DFT-r2SCAN predicts that HfSc2Zn3 (space group P4/mmm) has a volume per atom of 18.2 A^3/atom. DFT-r2SCAN gives Zr4N3 (space group Cmmm, #65) a volume per atom of 13.8 A^3/atom. PET-OMAD-S (machine-learned potential) predicts that W5Mo4 (space group I4/mmm) has a volume per atom of 15.5 A^3/atom. MACE-MPA-0 (machine-learned potential) gives NbWHfC3 (space group P3m1, #156) a volume per atom of 11.3 A^3/atom.